{"formula": "CaReO4", "sg": "I41/amd", "xc": "r2SCAN", "maximum atomic magnetic moment μ_max [μ_B]": 0.33, "saturation magnetization [T]": 0.00, "energy advantage of parallel spin alignment over the best alternative arrangement [meV per magnetic atom]": -15}
{"formula": "rhombohedral CoMn3Mo2N6", "sg": "R3m", "xc": "r2SCAN", "maximum atomic magnetic moment μ_max [μ_B]": 3.85, "saturation magnetization [T]": 0.00, "energy advantage of parallel spin alignment over the best alternative arrangement [meV per magnetic atom]": -176}
{"formula": "monoclinic NiIrGe2", "sg": "P21/c", "xc": "r2SCAN+rVV10", "atomic volume [Å^3/atom]": 14}
{"formula": "hexagonal PtReN2", "sg": "P-6m2", "xc": "r2SCAN", "formation energy [eV per atom]": -0.2}